Calculated properties

[PBEsol+DMFT] CuIrI6 (space group C2/m): maximum long-time d-shell magnetic moment in the paramagnetic phase = 0.004 μ_B, largest equal-time local magnetic moment of any d shell = 0.171 μ_B, ratio of the quasiparticle effective mass to the band mass = 1.000